DFT results

r2SCAN on r2SCAN+rVV10 geometries run on bare Ru(0001), surface Ru atom (bonded to 9 Ru, and to S of the adsorbate; level with the adsorbate-free surface's top heavy atom; one of 2 alike) beside reacted MeSH (split into CH3S (on Ru) and H (on Ru)), coverage 0.99 per nm² (remark: other products may be lower) finished: ground-state Bader charge of Ru = 0.04 e, Bader charge on Ru in the core-hole state, including the charge of the hole = -0.25 e
DFT (r2SCAN) run on NbP (I4₁md), free-standing [100] nanowire (d = 0.78 nm), periodic Nb₅P₅ cell of 10 atoms, current parallel to the wire, at 300 K (remark: not checked against measurements) finished: ballistic conductance at -0.2 eV relative to the Fermi level = 4.41 G₀, ballistic conductance at -0.1 eV relative to the Fermi level = 2.47 G₀, ballistic conductance at +0.1 eV relative to the Fermi level = 3.98 G₀, ballistic conductance at +0.2 eV relative to the Fermi level = 4.01 G₀